Computed values

monoclinic HfZrRuN₃ (P2₁/m); PET-OMat-S (machine-learned potential); bulk modulus 232 GPa